Calculated properties

* RbHoSe4 in P4/nbm, tetragonal: r2SCAN+rVV10 closest Se–Se contact distance 2.40 Å, minimum holmium–selenium bond distance d_min 2.95 Å, minimum rubidium–selenium bond distance d_min 3.51 Å
* HfCoRuGa in F-43m, cubic: r2SCAN minimum cobalt–gallium bond distance d_min 2.65 Å, minimum hafnium–cobalt bond distance d_min 2.65 Å, minimum hafnium–ruthenium bond distance d_min 2.65 Å